{"formula": "free-standing (100) slab of polar orthorhombic (Pca21) Hf0.5Zr0.5O2 with 6 cation layers", "case": "polar axis c, Hf and Zr in alternate planes, with 1 × (3 O replaced by 2 N) on each face per 26 Å² cell", "xc": "one-shot HSE06 on r²SCAN+rVV10 orbitals and geometries", "remark": "not checked against measurements; the k-mesh can miss a band edge", "electron affinity (from the bulk band edge, polarization's positive face) [eV]": 2.96, "electron affinity (from the bulk band edge, polarization's negative face) [eV]": 3.21}
{"formula": "a free-standing (01-12) film of 7 cation layers cut from α (corundum, R-3c) Al2O3", "case": "indexed on a 4.8 × 4.8 × 13.0 Å cell, bare", "xc": "one-shot HSE06 on r²SCAN+rVV10 orbitals and geometries", "remark": "not checked against measurements; the k-mesh can miss a band edge", "electron affinity (from the bulk band edge, face with the higher vacuum level) [eV]": 1.87, "electron affinity (from the bulk band edge, face with the lower vacuum level) [eV]": -0.01}
{"formula": "brookite TiO2(100) (Pbca, free-standing slab, 6 cation layers)", "case": "orientation given for a 9.2 × 5.4 × 5.1 Å bulk cell, each surface carrying 1 adsorbed HCl per 28 Å²", "xc": "r²SCAN+rVV10", "remark": "not checked against measurements; sensitive to the arrangement of H; the k-mesh can miss a band edge", "electron affinity (from the bulk band edge, mean of both faces) [eV]": 5.76}
{"formula": "isolated slab with 8 metal-atom layers built from bulk P21/c ZrO2 in the (011) orientation", "case": "3 HF(ads) per side per cell, cell area 38 Å²", "xc": "one-shot HSE06 on r²SCAN+rVV10 orbitals and geometries", "remark": "not checked against measurements; sensitive to the arrangement of H; the k-mesh can miss a band edge", "electron affinity (from the bulk band edge, mean of both faces) [eV]": 3.26}
{"formula": "isolated AlN(10-10) slab of 6 cation planes built from the P6_3mc wurtzite phase", "case": "2 adsorbed HF per face in a 2×1 cell (31 Å²)", "xc": "r²SCAN+rVV10", "remark": "not checked against measurements; sensitive to the arrangement of H; the k-mesh can miss a band edge", "electron affinity (from the bulk band edge, mean of both faces) [eV]": 3.55}
{"formula": "substrate-free HfO2 film 5 cation layers thick, cut parallel to the (101) plane of the tetragonal P42/nmc crystal", "case": "orientation given for a 3.6 × 3.6 × 5.2 Å bulk cell, each surface carrying 6 adsorbed H2O per 45 Å²", "xc": "one-shot HSE06 on r²SCAN+rVV10 orbitals and geometries", "remark": "not checked against measurements; some molecules are loosely bound and turn easily; sensitive to the arrangement of H; the k-mesh can miss a band edge", "electron affinity (from the bulk band edge, mean of both faces) [eV]": 0.00}
{"formula": "a free-standing (101) film of 7 cation layers cut from rutile (P42/mnm) SnO2", "case": "bare", "xc": "one-shot HSE06 on r²SCAN+rVV10 orbitals and geometries", "remark": "not checked against measurements; a one-shot gap may be too wide; the k-mesh can miss a band edge", "electron affinity (mean of both faces) [eV]": 6.00, "calculated band gap (counting any surface states) [eV]": 2.4}